Simulation summary

When Al4Co2CuRu in I4/mmm, no. 139 is calculated with r2SCAN, the volume is 12.2 Å³ per atom.